Computed values

* rhombohedral SiGe7N16 (R-3): MS1 (remark: doubtful: it includes the strain energy of another functional's geometry) energy relative to the composition-weighted average of SiN2 and GeN2 in their Pa-3 forms 6.798 meV atom⁻¹